Simulation summary

silver(III) oxide (010) covered by titanium hydride (101)
functional: r2SCAN+rVV10
remark: this method failed a lab check: work of separation
work of separation: 8.81 J/m²

junction between β-Al$_{0.25}$In$_{0.25}$Ga$_{1.5}$O$_3$ and β-Ga$_2$O$_3$, coherently strained to (−201)-oriented β-Al$_{0.25}$In$_{0.25}$Ga$_{1.5}$O$_3$
functional: a dielectric-dependent hybrid+SOC
remark: this method failed a lab check: barrier for holes
hole barrier from the first layer into the second: 0.0761 eV

Fm-3m SrF2(110) on R3m BaTiO3(11-20)
functional: r2SCAN+rVV10
work of separation: 0.885 J/m²
shortest distance across: 2.40 Å
interface dipole: -1.40 eV

nickel oxide (100) covered by indium nitride (11-20)
functional: r2SCAN+rVV10
work of separation: 1.42 J/m²
shortest distance across: 2.09 Å
interface dipole: 0.180 eV

CdZnTe$_2$ (100) [zincblende (110)] covered by lanthanum ferrite (100)
functional: r2SCAN+rVV10
work of separation: 0.649 J/m²
shortest distance across: 1.96 Å
interface dipole: -0.629 eV

hafnium (10-11)/bismuth tantalate (010) interface
functional: r2SCAN+rVV10 with HSE06 band edges
remark: this method failed a lab check: a barrier's change between two metals on one substrate
electron barrier: 0.291 eV
hole barrier: 3.92 eV

PtAl (100) covered by molybdenum disilicide (001)
functional: r2SCAN+rVV10
work of separation: 2.58 J/m²
shortest distance across: 2.26 Å
contact potential: 0.0502 eV

molybdenum (110)/1L-ZrS$_2$ contact
functional: r2SCAN+rVV10
remark: the sheet didn't stay whole
unrelaxed work of separation: 2.49 J/m²
spacing: 2.07 Å
work function of the contact: 4.67 eV
change of vacuum level on adding the sheet: 0.466 eV